Simulation summary

r2SCAN gives Au6Cd12Hg2Pd5Rh2 (#65) a smallest principal value of the plasma frequency tensor of 5.78 eV, a largest principal plasma frequency of 6.30 eV, a r.m.s. velocity on the Fermi surface of 9.00 10⁵ m/s, a resistivity–MFP product of 12.7 10⁻¹⁶ Ω m², a (ρλ)_min (best transport axis) of 10.8 10⁻¹⁶ Ω m² and a ρλ along the worst axis of 17.4 10⁻¹⁶ Ω m².